Q: What does DFT (PBEsol) give for ZrNbWPd intermetallic [Immm] (+2% uniaxial strain along [010], other dimensions held) (remark: without LO-TO splitting)?
A: The highest phonon wavenumber at q = 0 (without LO–TO splitting) is 240 cm^-1.

Q: What does DFT (PBEsol) give for Rb2AuCl [R-3m] (remark: without LO-TO splitting)?
A: The highest phonon wavenumber at q = 0 (without LO–TO splitting) is 118 cm^-1.